Calculated properties

HSE06-D3(BJ)//r2SCAN+rVV10 gives the etch step (*Si)2CF2 → the surface without it + CF2(g) (CF2 leaving; once the site has reacted with 1 F2; C in place of the reacting Si atom) on Si(100)(2×1) with two F atoms per dimer (one on each Si) (1.18 nm² cell) (remark: its k-points omit Γ, so the gap may be too wide) a calculated HOMO–LUMO gap of the thin slab before the step, including surface states of 1.92 eV, an E$_{HOMO}$ (slab, before reaction, vs. vacuum) of -7.17 eV, a lowest unoccupied level of the slab relative to the vacuum level before reaction of -5.25 eV, a calculated band gap E$_{g}$ of the thin slab after reaction (surface states included, any gas-phase product removed) of 1.33 eV, a highest occupied energy level of the slab relative to vacuum after the reaction step and removal of any gaseous product of -7.04 eV and a lowest unoccupied eigenvalue of the reacted slab, referenced to the vacuum level, with no gas-phase products present of -5.71 eV. r2SCAN predicts that an O atom (bonded to 1 In and 2 Ga; 2.98 Å from the defect) at interstitial H (charge -1; as H on metal; nearest metals Ga at 1.6 Å, Ga at 1.8 Å, Zn at 2.8 Å, Ga at 3.1 Å and In at 3.2 Å) in amorphous 1:4:1 indium-gallium-zinc oxide (remark: such values missed their lab check; a learned potential made the glass; usually not the lowest form at this charge) has a ¹⁷O quadrupolar coupling constant C_Q of 5.17 MHz and an EFG asymmetry parameter η of 0.69. r2SCAN+rVV10 gives the removal of one surface atom as HfF(g) on F-covered HfN(100) at a coverage of 1.2 F atoms/nm², starting from the clean surface (0.81 nm² cell) (remark: not checked against measurements; an upper bound) an energy of removal at the most favourable site found, using surface ligands where any are needed of 8.13 eV. PBEsol ΔSCF on r2SCAN+rVV10 geometries predicts that a surface Ru atom (bonded to H and 12 Ru; 2.1 Å below the adsorbate-free surface's top heavy atom; one of 3 alike) beside intact adsorbed SiH3(NMe2) on Ru(0001), with a full layer of H in fcc hollows (coverage 0.99 per nm²) (remark: its lab check passed, but had no case like this) has a Ru 3d5/2 binding energy (referenced to the Fermi level, calibrated to one measured line) of 280.04 eV and a Ru 3d5/2 binding energy shift relative to the substrate peak of 0.05 eV.